{"compound": "CdZn3Se2STe", "space_group": "Cm", "method": "DFT (LDA)", "min. optical phonon freq. at Γ (imag. as negative) [cm^-1]": 51.31}
{"compound": "wurtzite cadmium oxide", "system": "started as wurtzite", "experiment": "CdO (Fm-3m): optical gap 2.5 eV (direct)", "method": "hybrid DFT (HSE06)", "theoretical E_gap [eV]": 1.12}
{"compound": "TiRh2", "space_group": "Cmmm", "system": "+1% biaxial strain in the (001) plane", "method": "DFT (r2SCAN)", "longest Rh–neighbour distance in the first coordination sphere [angstrom]": 2.846, "lattice strain Δd/d_0 of the (001) planes [%]": -1.045}
{"compound": "InGeTe2", "space_group": "R-3m", "method": "DFT (r2SCAN)", "V/N [Å³ per atom]": 28.3}
{"compound": "Cu8Ag", "space_group": "I4/mmm", "method": "DFT-PBEsol", "incompressibility [GPa]": 161}
{"compound": "YPd3Ga4", "space_group": "P4/mmm", "method": "DFT (LDA)", "theoretical E_gap [eV]": 0.00}
{"compound": "SrRuTeO6", "space_group": "P312", "system": "-0.8% uniaxial strain along [0001]", "method": "MACE-MPA-0+D3(BJ) (machine-learned potential)", "remark": "without LO-TO splitting", "maximum zone-center phonon frequency (no LO-TO splitting) [cm^-1]": 603}
{"compound": "Ti2Mo2Ru", "space_group": "I4/mmm", "method": "DFT (LDA)", "theoretical E_gap [eV]": 0.00}
{"compound": "Cd2Hg2Se3Te", "space_group": "R3m", "method": "DFT-PBEsol", "min. optical phonon freq. at Γ (imag. as negative) [cm^-1]": 18.93}
{"compound": "Cr2RhAu5", "space_group": "I4/mmm", "method": "DFT-PBEsol", "net magnetization [μB per atom]": 1.01}
{"compound": "CsRb2YI6", "space_group": "R3", "method": "hybrid DFT (HSE06)", "remark": "doubtful: it includes the strain energy of another functional's geometry", "formation energy [eV per atom]": -1.73}
{"compound": "V5RhGa2", "space_group": "P-4m2", "method": "HISS", "theoretical E_gap [eV]": 0.00}